When orthorhombic Pt4InGe3 (Cmc21, No. 36) is calculated with DFT-r2SCAN, the density is 13.52 g/cm³, the energy above competing phases is 13 meV/atom, the cohesive energy is 5.11 eV/atom and the states at Fermi level is 0.22 per eV per atom.
We ran DFT-r2SCAN on orthorhombic Co2Ni9 (Cmcm, No. 63) and found that its density is 9.19 g/cm³, its energy above competing phases is 36 meV/atom, its cohesive energy is 4.64 eV/atom and its states at Fermi level is 0.99 per eV per atom.
When triclinic NaNi2Al2SbSi2O12 (P-1, No. 2) is calculated with r2SCAN+U, the density is 3.99 g/cm³ and the energy above competing phases is 20 meV/atom.
We ran DFT-r2SCAN on orthorhombic MgGa2SnN4 (Pmn21, No. 31) and found that its density is 5.58 g/cm³ and its cohesive energy is 4.26 eV/atom.
When monoclinic Ag2HgGeTe3Se (Cm, No. 8) is calculated with r2SCAN+rVV10, the density is 6.60 g/cm³, the energy above competing phases is 27 meV/atom and the cohesive energy is 2.79 eV/atom.
We ran DFT (LDA) on monoclinic NiAu11Tl5GeAs4P8 (Pm, No. 6) and found that its density is 10.50 g/cm³, its energy above competing phases is 87 meV/atom and its states at Fermi level is 0.30 per eV per atom.
When hexagonal In2Nb5N6 (P-6m2, No. 187) is calculated with DFT-r2SCAN, the density is 7.75 g/cm³, the energy above competing phases is 139 meV/atom, the cohesive energy is 6.00 eV/atom and the states at Fermi level is 0.32 per eV per atom.
We ran DFT-r2SCAN on PbMg3Mo6O16 (R-3m) and found that its density is 5.66 g/cm³ and its cohesive energy is 5.60 eV/atom.
In experiments on AgFeO2 (R-3m), the density is 6.39 g/cm³ (delafossite, single crystal, Berman balance in toluene). When delafossite AgFeO2 (R-3m) is calculated with r2SCAN+U, the density is 6.51 g/cm³ and the energy above competing phases is -30 meV/atom.
We ran DFT-r2SCAN on MnFe2Ge2 (Pmma) and found that its density is 7.36 g/cm³, its energy above competing phases is 65 meV/atom, its cohesive energy is 4.11 eV/atom and its states at Fermi level is 0.45 per eV per atom.
When hexagonal NaB3C2N2 (P-6, No. 174) is calculated with DFT-r2SCAN, the density is 1.97 g/cm³, the energy above competing phases is 23 meV/atom and the cohesive energy is 6.32 eV/atom.
Measurements on Y2Si2O7 (phase not stated) find a density of 4.06 g/cm³. When cubic yttrium pyrosilicate (Fd-3m, No. 227) is calculated with DFT-r2SCAN, the density is 5.17 g/cm³, the energy above competing phases is 152 meV/atom and the cohesive energy is 6.76 eV/atom.
When tetragonal Ta3Au (P4mm, No. 99) is calculated with DFT-r2SCAN, the density is 17.28 g/cm³, the energy above competing phases is 38 meV/atom, the cohesive energy is 6.90 eV/atom and the states at Fermi level is 0.85 per eV per atom.
We ran r2SCAN+rVV10 on orthorhombic Ge3SeS2 (Pnma, No. 62) and found that its density is 4.52 g/cm³ and its cohesive energy is 3.77 eV/atom.
We ran r2SCAN+U on rhombohedral Cu2Mn4Ta4O15 (R-3c, No. 167) and found that its density is 7.28 g/cm³ and its energy above competing phases is 143 meV/atom.
We ran DFT-r2SCAN on tetragonal Hf3Ru2Tl2 (I4/mmm, No. 139) and found that its density is 13.50 g/cm³, its cohesive energy is 5.48 eV/atom and its states at Fermi level is 0.442 per eV per atom.
When triclinic NaLiCaMo6Se8 (P1, No. 1) is calculated with DFT-r2SCAN, the density is 5.86 g/cm³, the energy above competing phases is 26 meV/atom and the cohesive energy is 4.38 eV/atom.
When orthorhombic Sr7Cu24PtO32 (Cmm2, No. 35) is calculated with r2SCAN+U, the density is 5.58 g/cm³ and the energy above competing phases is 61 meV/atom.
We ran vdW-DF-cx on BaSrAs (R-3m) and found that its density is 3.59 g/cm³, its energy above competing phases is 112 meV/atom and its states at Fermi level is 0.58 per eV per atom.
When hexagonal Hf2In (P63/mmc, No. 194) is calculated with DFT-r2SCAN, the density is 12.11 g/cm³, the cohesive energy is 5.22 eV/atom and the states at Fermi level is 1.017 per eV per atom.
When rhombohedral Sc4Hf3Zr2C6N2HF (R-3m, No. 166) is calculated with DFT-r2SCAN, the density is 7.31 g/cm³, the energy above competing phases is 23 meV/atom, the cohesive energy is 6.97 eV/atom and the states at Fermi level is 0.14 per eV per atom.
When In2S (phase not stated) is measured, the density is 5.87 g/cm³. When hexagonal indium(I) sulfide (P63/mmc, No. 194) is calculated with DFT-r2SCAN, the density is 5.58 g/cm³, the energy above competing phases is 121 meV/atom, the cohesive energy is 2.93 eV/atom and the states at Fermi level is 0.32 per eV per atom.
When AgZrS2 (R-3m) is calculated with DFT-r2SCAN, the density is 5.59 g/cm³, the energy above competing phases is 230 meV/atom, the cohesive energy is 4.72 eV/atom and the states at Fermi level is 0.52 per eV per atom.
When monoclinic Sr2HfZrO6 (P21/c, No. 14) is calculated with DFT-r2SCAN, the density is 6.53 g/cm³, the energy above competing phases is 0 meV/atom and the cohesive energy is 6.89 eV/atom.
We ran r2SCANh on tetragonal BiCu15MgZn8Ge7S32 (P-4, No. 81) and found that its density is 4.42 g/cm³ and its energy above competing phases is 26 meV/atom.
When Na3As (P63/mmc) is measured, the density is 2.36 g/cm³. We ran r2SCAN+rVV10 on hexagonal sodium arsenide (P63cm, No. 185) and found that its density is 2.45 g/cm³, its energy above competing phases is -240 meV/atom and its cohesive energy is 2.16 eV/atom.
When orthorhombic Cd5(SH)S4Cl (Pmn21, No. 31) is calculated with r2SCAN+rVV10, the density is 4.39 g/cm³, the energy above competing phases is 25 meV/atom and the cohesive energy is 2.91 eV/atom.
When tetragonal ZrTaIr2GeSb (P-4m2, No. 115) is calculated with DFT-r2SCAN, the density is 12.09 g/cm³ and the cohesive energy is 6.58 eV/atom.
We ran DFT-r2SCAN on orthorhombic Pt5Cd3 (Cmmm, No. 65) and found that its density is 16.49 g/cm³, its energy above competing phases is 7 meV/atom, its cohesive energy is 4.27 eV/atom and its states at Fermi level is 0.58 per eV per atom.
When monoclinic IrBiSb (P21/c, No. 14) is calculated with r2SCAN+rVV10, the density is 12.35 g/cm³, the energy above competing phases is -16 meV/atom and the cohesive energy is 4.57 eV/atom.
We ran r2SCAN+rVV10 on monoclinic Cu2CdGeTe2Se2 (C2, No. 5) and found that its density is 5.93 g/cm³, its energy above competing phases is 21 meV/atom and its cohesive energy is 3.30 eV/atom.
When orthorhombic Cs2Cu2SnS4 (Ibam, No. 72) is calculated with r2SCAN+rVV10, the density is 4.68 g/cm³ and the cohesive energy is 3.68 eV/atom.